4H-Ge in P63/mmc | optPBE-vdW | lowest zone-centre optic mode frequency (negative when imaginary): 49.65 1/cm
SrZnCdF6 in P312, +2% biaxial strain in the (0001) plane | PBEsol | lowest zone-centre optic mode frequency (negative when imaginary): 62.77 1/cm | one-third of the trace of the high-frequency dielectric tensor: 2.356 | polarization-averaged long-wavelength refractive index: 1.535 | double refraction (n_e − n_o): -0.057
tetragonal CuPdZr2 in P4/mmm | MACE-MPA-0 (machine-learned potential) | lowest zone-centre optic mode frequency (negative when imaginary): 68.45 1/cm
NbMn4Cd in F-43m, on the lattice of NbMn4In | MACE-MPA-0 (machine-learned potential) | lowest zone-centre optic mode frequency (negative when imaginary): 62.82 1/cm